Compound	System	Method	Remark	¹⁷O quadrupole coupling C_Q (eQV_zz/h) [MHz]
InGaZnO$_{4}$ in a low-density amorphous state at 5.24 g/cm³	O atom (bonded to 1 In, 2 Ga and 1 Zn; 3.37 Å from the defect) at interstitial H (charge +1; as a hydroxyl; nearest metals Ga at 2.5 Å, Zn at 2.5 Å, Zn at 2.9 Å, In at 3.1 Å and In at 3.4 Å)	LAK on r²SCAN geometries	such values missed their lab check; a learned potential made the glass	-0.39